DFT results

Ni5Al3 (space group Im-3m) by r²SCAN -> calculated band-gap energy 0.00 eV
B2NP (space group Pmc21, #26), biaxially strained by -2.4% in the (100) plane by DD-r²SCANH -> calculated band-gap energy 1.53 eV
Be2HgZn3Te6 (beryllium mercury zinc telluride) (space group P3m1, #156) by PBEsol0 -> calculated band-gap energy 2.11 eV
NaK2Br3 (sodium potassium bromide) (space group I4/mmm, #139) by HSE06 -> calculated band-gap energy 5.37 eV
La2Ni3Ge (space group P-6m2) by HISS -> calculated band-gap energy 0.00 eV
Si4GeSn3 (space group Cmm2), +4.5% biaxial strain in the (001) plane by PBEsol -> calculated band-gap energy 0.00 eV
Li2CaMgCl6 (lithium calcium magnesium chloride) (space group R3, #146) by HSE06 -> calculated band-gap energy 7.09 eV
IrNiPb4 intermetallic (space group P4/mmm, #123) by LDA -> calculated band-gap energy 0.00 eV